At the PBEsol + spin-orbit coupling level, Mn2NbTa (P4/mmm) shows an a-axis resistivity at 300 K of 5.8 μΩ-cm and a c-axis resistivity at 300 K of 5.9 μΩ-cm. At the r²SCAN level, Ru7W (P-6m2) shows an a-axis resistivity at 300 K of 16 μΩ-cm and a c-axis resistivity at 300 K of 12 μΩ-cm. At the r²SCAN level, Ir2Hf2La (I4/mmm) shows an a-axis resistivity at 300 K of 36 μΩ-cm and a c-axis resistivity at 300 K of 59 μΩ-cm. According to r²SCAN, PdScSi (Pnma) has an a-axis resistivity at 300 K of 100 μΩ-cm, an electrical resistivity along the b axis at 300 K of 42 μΩ-cm and a c-axis resistivity at 300 K of 120 μΩ-cm. According to r²SCAN, CaPd2Ge2 (I4/mmm) has an a-axis resistivity at 300 K of 27 μΩ-cm and a c-axis resistivity at 300 K of 19 μΩ-cm. At the PBEsol + spin-orbit coupling level, Sc4Bi3Se (Cmmm) shows an a-axis resistivity at 300 K of 39 μΩ-cm, an electrical resistivity along the b axis at 300 K of 33 μΩ-cm and a c-axis resistivity at 300 K of 35 μΩ-cm. At the PBEsol + spin-orbit coupling level, Mg2AgAu4Zn (P4/mmm) shows an a-axis resistivity at 300 K of 7.0 μΩ-cm and a c-axis resistivity at 300 K of 7.5 μΩ-cm. According to PBEsol + spin-orbit coupling, Al5Pt2Ba (Immm) has an a-axis resistivity at 300 K of 14 μΩ-cm, an electrical resistivity along the b axis at 300 K of 30 μΩ-cm and a c-axis resistivity at 300 K of 24 μΩ-cm.